Simulation summary

r2SCAN predicts that NiPdGe (P-62m, No. 189) has a reflectance (λ = 450 nm) of 49 %, a reflectance (λ = 550 nm) of 52 %, a reflectance (λ = 633 nm) of 54 % and a reflectance (λ = 650 nm) of 55 %.
r2SCAN gives Hf4AlSi (I422) a V_zz(Hf) of -11.4 ×10²¹ V/m², an EFG asymmetry parameter η at the Hf site of 0.54, a Hf NQCC (absolute value) of 930 MHz, a frequency of the uppermost Hf NQR line of 193 MHz, a V_zz(Al) of 2.82 ×10²¹ V/m² and an EFG asymmetry parameter η at the Al site of 0.00.